Simulation summary

Calculations on a surface W atom (bonded to 10 W, and to 2 Cl of the adsorbate; 0.1 Å above the adsorbate-free surface's top heavy atom) beside reacted SnCl4 (split into Sn (on W) and 4 × Cl (on W)) on clean W(110) surface (adsorption density 0.88 nm⁻²) with r2SCAN+rVV10 (remark: other products may be lower) yield a minimum bond distance r_min(W–W) of 2.68 Å, a longest W–W bond length of 3.21 Å, a shortest W(surface)–Cl(adsorbate) bond length of 2.57 Å and a W-Cl bond length to adsorbate (max) of 2.61 Å.